DFT-HSE06 predicts that SrCu2GeSb2 (space group P-3m1) (-1% biaxial strain in the (0001) plane) has a strain energy per atom of 1.739 meV per atom and an average in-plane stress (tensile positive) of -1.215 GPa.
DFT-PBEsol gives U2OsC2 (space group I4/mmm) (+2.4% biaxial strain in the (001) plane) an a-axis lattice constant of 3.494 angstrom, a lattice parameter c of 12.20 angstrom, a density of 15.39 g cm⁻³, an average nearest-neighbor distance of 2.151 angstrom, a minimum first-shell coordination distance d<sub>min</sub> of C of 2.093 angstrom and a maximum first-shell bond length around carbon of 2.492 angstrom. In the lab, unstrained U2OsC2 (filled MoSi2 type, I4/mmm) shows a = 3.46, c = 12.58 Å.
SCAN0 gives YLuN<sub>2</sub> (space group P-3m1) a calculated lowest direct bandgap of 2.558 eV.
optB88-vdW predicts that V<sub>3</sub>C (space group Cmcm) has a near-Fermi-level density of states (DOS, window half-width ≈ 0.2 eV) of 0.547 states/eV per atom.
r2SCAN+D3(BJ) predicts that C10H8BCl2N2 (space group P-1) has a bulk modulus B<sub>0</sub> of 12 GPa.
r2SCAN+D3(BJ)-ATM predicts that Cs2PoI6 (space group Fm-3m) (remark: without LO-TO splitting) has a highest phonon wavenumber at q = 0 (without LO–TO splitting) of 140 cm-1.
DFT-r2SCAN gives V<sub>3</sub>IrN (space group Pm-3m) a Hill-averaged Poisson ratio of 0.317, a longitudinal sound velocity v<sub>l</sub> (polycrystalline) of 6.617 km s⁻¹, a transverse sound velocity v<sub>t</sub> of the polycrystalline aggregate of 3.429 km s⁻¹ and a Debye temperature from elastic wave velocities of 501.9 K.
DFT-PBEsol gives ordered Sn<sub>2.5</sub>Ge<sub>0.5</sub>C<sub>2</sub> (space group Cm) a ΔH<sub>f</sub> of 0.79 eV/atom.
DFT-r2SCAN predicts that Mg2CdZnTe4 (space group C2) has a conduction-band effective mass of 0.16 m₀.
GW (G0W0@HSE06) predicts that C<sub>6</sub>Br<sub>4</sub>O<sub>6</sub>Ru<sub>2</sub> (space group C2/m) (under an applied pressure of 4 GPa) has a calculated band-gap energy of 4.78 eV.
rVV10 predicts that C<sub>10</sub>H<sub>10</sub>Cl<sub>2</sub>CdN<sub>6</sub>O<sub>2</sub> (space group P-1) (+1.2% biaxial strain parallel to (001)) (remark: doubtful) has a conduction-band effective mass of 3.78 m₀.
PET-OMat-S+D3(BJ) (machine-learned potential) gives C3I3Sb3 (space group R-3c) (at 3 GPa) a mean atomic volume of 27.4 A^3/atom.
MACE-MPA-0 (machine-learned potential) predicts that Ni2AuIn (space group P4/mmm) has a ΔH<sub>f</sub> of -0.08 eV/atom.
MACE-MPA-0+D3(BJ) (machine-learned potential) gives La<sub>4</sub>PdO<sub>7</sub> (space group C2/m) (-4.5% [100] uniaxial strain, lateral dimensions fixed) a strain energy per atom of 24.56 meV per atom and a uniaxial tensile stress (negative in compression) of -11.82 GPa.
DFT-r2SCAN predicts that In<sub>5</sub>Sn<sub>2</sub> (space group C2/m) (under uniaxial strain of +1% in the [100] direction) (remark: doubtful) has a near-Fermi-level density of states (DOS, window half-width ≈ 0.2 eV) of 0.441 states/eV per atom.
CHGNet 0.3.0 (machine-learned potential) gives HfTi<sub>2</sub>Cu<sub>4</sub>Si<sub>4</sub> (space group Imm2) (+0.5% biaxial strain parallel to (010)) a mean atomic volume of 14.0 A^3/atom.
HISS predicts that Anh-B (Mg<sub>14</sub>Si<sub>5</sub>O<sub>24</sub>) (+2% biaxial strain parallel to (001)) has a calculated lowest direct bandgap of 7.607 eV.
DFT-r2SCAN gives MnFe3N4 (space group Pc) (remark: doubtful: the average over energy may be far from the value at the Fermi level itself, and can even change the other way) a near-Fermi-level density of states (DOS, window half-width ≈ 0.4 eV) of 0.684 states/eV per atom.
r2SCAN-L predicts that FeCo<sub>4</sub>Cu<sub>3</sub> (space group Pmmm) (+3% biaxial strain parallel to (100)) has a near-Fermi-level density of states (DOS, window half-width ≈ 0.2 eV) of 0.735 states/eV per atom, a spin polarization P close to the Fermi level of -61.62 % and a largest local spin magnetic moment μ<sub>spin</sub> of 2.735 Bohr magnetons.
AK13 predicts that MgCd<sub>3</sub>Zn<sub>2</sub>Se<sub>6</sub> (space group Cm) (-0.5% biaxial strain parallel to (001)) has a harmonic mean of the directional hole effective masses of 0.573 m₀.
DFT-r2SCAN gives Zr2Fe8SiGe3 (space group Amm2) (spins alternating (100) planes) a mean atomic volume of 13.7 A^3/atom.
DFT-HSE06 predicts that Ni<sub>5</sub>B<sub>2</sub> (space group Cmmm) (ferromagnetic) has a calculated band-gap energy of 0.00 eV.
rSCAN gives TiAl3-type TaPd<sub>3</sub> a near-Fermi-level density of states (DOS, window half-width ≈ 0.2 eV) of 0.349 states/eV per atom and a mean Fermi speed of 5.479 10⁵ m/s.
OFR2 predicts that Pt<sub>6</sub>NiBi (space group P4/mmm) has a near-Fermi-level density of states (DOS, window half-width ≈ 0.2 eV) of 1.217 states/eV per atom, a spin polarization P close to the Fermi level of -42.20 % and a largest local spin magnetic moment μ<sub>spin</sub> of 0.951 Bohr magnetons.